DFT results

compound	space group	case	theory	average B–N bond length over 4 bonds to the defect B [Å]
wurtzite AlN	P63mc	B on Al's site next to Ga on Al's site, charge 0, Cs symmetry	PBEsol at r²SCAN's lattice	1.661